First-principles data

[r²SCAN] elpasolite-type (NH4)2NaAlF6: mean Bader basin volume (Na) = 8.7 Å³, mean Bader basin volume (Al) = 3.0 Å³, mean Bader basin volume (N) = 14.5 Å³, mean Bader basin volume (H) = 2.1 Å³, mean Bader basin volume (F) = 14.8 Å³
[r2SCAN+rVV10] PoAt2Br6 (C2/c): mean Bader basin volume (Po) = 22.3 Å³, mean Bader basin volume (At) = 45.2 Å³, mean Bader basin volume (Br) = 38.8 Å³
[r2SCAN+rVV10] KGdCdTe3 (Cmcm): mean Bader basin volume (K) = 22.8 Å³, mean Bader basin volume (Gd) = 18.9 Å³, mean Bader basin volume (Cd) = 22.1 Å³, mean Bader basin volume (Te) = 47.0 Å³
[r²SCAN] Li4Ca3Cr2N6 (C2/m): mean Bader basin volume (Li) = 3.0 Å³, mean Bader basin volume (Ca) = 12.6 Å³, mean Bader basin volume (Cr) = 8.7 Å³, mean Bader basin volume (N) = 17.6 Å³
[r²SCAN] P2Te2O9 (Cc): mean Bader basin volume (P) = 2.8 Å³, mean Bader basin volume (Te) = 15.5 Å³, mean Bader basin volume (O) = 15.0 Å³
[r²SCAN] Mg5ZnIn8 (I-4): mean Bader basin volume (Mg) = 8.6 Å³, mean Bader basin volume (Zn) = 18.9 Å³, mean Bader basin volume (In) = 34.2 Å³
[r2SCAN+rVV10] FrZnBi (P-6m2): mean Bader basin volume (Fr) = 46.3 Å³, mean Bader basin volume (Zn) = 24.6 Å³, mean Bader basin volume (Bi) = 46.6 Å³
[r²SCAN] MgFeP (P4/nmm): mean Bader basin volume (Mg) = 5.7 Å³, mean Bader basin volume (Fe) = 12.4 Å³, mean Bader basin volume (P) = 26.2 Å³
[r²SCAN] Y2Pt4GaAl (P-3m1): mean Bader basin volume (Y) = 14.2 Å³, mean Bader basin volume (Pt) = 24.8 Å³, mean Bader basin volume (Ga) = 14.0 Å³, mean Bader basin volume (Al) = 7.5 Å³
[r²SCAN] Y6Si2C (P21/c): mean Bader basin volume (Y) = 21.5 Å³, mean Bader basin volume (Si) = 38.1 Å³, mean Bader basin volume (C) = 20.6 Å³
[r2SCAN+rVV10] Rb2AuBr5 (I4mm): mean Bader basin volume (Rb) = 28.8 Å³, mean Bader basin volume (Au) = 22.5 Å³, mean Bader basin volume (Br) = 36.5 Å³
[r²SCAN] CaMg2Ti2O7 (Cmc21): mean Bader basin volume (Ca) = 10.9 Å³, mean Bader basin volume (Mg) = 4.9 Å³, mean Bader basin volume (Ti) = 6.7 Å³, mean Bader basin volume (O) = 13.3 Å³
[r²SCAN] V2CrCoIr2Al2 (P-4m2): mean Bader basin volume (V) = 9.4 Å³, mean Bader basin volume (Cr) = 12.1 Å³, mean Bader basin volume (Co) = 13.5 Å³, mean Bader basin volume (Ir) = 25.1 Å³, mean Bader basin volume (Al) = 5.2 Å³
[r2SCAN+rVV10] KCrSnSe4 (Pm): mean Bader basin volume (K) = 22.2 Å³, mean Bader basin volume (Cr) = 10.8 Å³, mean Bader basin volume (Sn) = 16.4 Å³, mean Bader basin volume (Se) = 33.4 Å³
[r²SCAN] Ca4Pd2N (I4/mmm): mean Bader basin volume (Ca) = 14.8 Å³, mean Bader basin volume (Pd) = 42.9 Å³, mean Bader basin volume (N) = 18.3 Å³
[r²SCAN] SbP5O14 (Pnma): mean Bader basin volume (Sb) = 15.0 Å³, mean Bader basin volume (P) = 2.9 Å³, mean Bader basin volume (O) = 15.9 Å³